Within r²SCAN-D4//ωB97X-D3(BJ), the gas-phase dissociative ionization e⁻ + Zr(iPr)(OMe)3 → Zr(iPr)(OMe)2 + OCH3⁺ (rearranged) + 2 e⁻ (remark: not checked against measurements) is found to have a thermochemical threshold energy at 0 K of 12.23 eV.

Within DLPNO-CCSD(T)/CBS//B3LYP-D4 plus ωB97M-V/SMD solvation, the aqueous cleavage of the Si-F bond of Si(SiH3)3-F (a cluster model of silicon after a halogen's etch) by HO2⁻ (keeping its O-O bond) (3 added explicit waters, c(etchant) = 1 mol/L, along the associative path) (remark: this method missed its lab check) is found to have a Gibbs energy of the reactant complex relative to the separated reactants (25 °C) of 23.7 kJ/mol, a Gibbs energy of the first transition state relative to the separated reactants (Si-O forms, 25 °C) of 40.2 kJ/mol, a Gibbs energy of the intermediate relative to the separated reactants (adduct, 25 °C) of -22.6 kJ/mol, a Gibbs energy of the second transition state relative to the separated reactants (Si-F breaks, 25 °C) of 10.1 kJ/mol and a Gibbs energy of the product complex relative to the separated reactants (25 °C) of -16.2 kJ/mol.

the dissociation step H₂(a) → 2 H(a) over Mo(110) with an adlayer of 1.8 CH₂CHCH₂ per nm² (A = 1.12 nm²) was studied in harmonic transition-state theory on RPBE//rev-vdW-DF2, where its log10 of the backward rate constant in s⁻¹ (300 °C, per site at unit coverages) equals 4.0 and its log10 of the reaction probability per collision from the gas (300 °C, if the layer doesn't block it) equals -0.5.

an extra F atom in amorphous Ta2N (in one cell, at the highest saddle of the easiest endless path, with nearby atoms Ta 2.03, Ta 2.08, Ta 2.27, N 2.31 Å away, without zero-point energy) was studied in r2SCAN (remark: not checked against measurements; a cell of the glass isn't fully settled; a most stable site has a host atom moved to another place, and a lower one may have been missed; for H in metallic glasses such barriers are mostly above the measured ones; a learned potential made the glass), where its activation energy of diffusion equals 3.21 eV.